Computed values

Formula, Case, Method, Remark, Result
S-segregated Cu(111)/Ti(0001) coincidence interface, "one solute per 0.66 nm² of interface, lattice-matched at 4:3 surface cells with a 30° twist, mismatch strain of -0.6% and -0.6% taken up by Ti", r²SCAN, "not checked against measurements; an idealized interface, with no sites tried inside the Ti; the conductor would break within itself first", energy of segregation to the free titanium fracture surface from substitutional solution in bulk copper (negative when exothermic) -4.30 eV
Cu (fcc) sigma-9 (114)[11̄0] symmetric tilt boundary containing Mn, 1.08 nm² per solute atom, r²SCAN, not checked against measurements, "ΔE_seg,FS from substitutional bulk Cu, solute in as-cleaved position, negative if bound -0.21 eV"